## Ni (Fm-3m, No. 225), type A step (close-packed edge, {100}-type riser) between (111) terraces, obtained from the unreconstructed stepped (112) surface with single-layer steps and 5.7 Å terraces
DFT (PBEsol) results
remark: the same calculation in r2SCAN+rVV10 missed its lab check
energy to form one repeat length of step edge: 449 meV
step formation energy β per unit length: 183.5 meV/Å